delafossite CuInO$_{2}$ (space group R-3m), Pb atom occupying an In lattice site, substitution level 1/7 by MACE-MPA-0 (machine-learned potential) => ΔE$_{sub}$ 1.72 eV